slab model of the monoclinic ZrO₂ (1̄11) surface (P21/c, free-standing, 5 cation layers), HF coverage of 1 per 44 Å² on each side by r2SCAN+rVV10 (remark: not checked against measurements) -> in-plane surface stress τ in the direction of the 6.76 Å cell vector (positive in tension) 2.97 N/m, in-plane surface stress normal to the 6.76 Å lattice vector (positive = tensile) 3.12 N/m, absolute in-plane shear surface stress parallel to the 6.76 Å cell edge 0.87 N/m